DFT results

MACE-MPA-0 (machine-learned potential) run on Ta5W5N12 in P321 finished: energy of formation = -0.74 eV per atom
PBEsol+D3(BJ) run on CuAlCl4 in P-42c, +4.5% shear strain between [001] and [110] finished: hole mass (harmonic mean over directions) = 2.518 m_e
HSE06@PBE run on hexagonal lanthanum oxysulphide, uniaxial strain ε = +2.4% along [0001] finished: theoretical smallest direct gap = 4.677 eV
GGA-PBE run on tetragonal LaMnZn₂ in #123, ε = -3% along [100], all other strain components zero finished: net moment = 0.79 μB per atom